Computed values

1. Sc2FeIn4Sn2 in I4/mmm: DFT-r2SCAN (remark: without LO-TO splitting) ω_max(Γ) 246 cm-1
2. Mg3ZnAl2P2N8 in P1: PET-OMat-S (machine-learned potential) (remark: without LO-TO splitting) ω_max(Γ) 916 cm-1
3. CuCoTi in I4mm: MACE-MPA-0 (machine-learned potential) (remark: without LO-TO splitting) ω_max(Γ) 270 cm-1
4. ordered Ta0.8Nb0.2C in I4/m: SevenNet-l3i5 (machine-learned potential) (remark: without LO-TO splitting) ω_max(Γ) 607 cm-1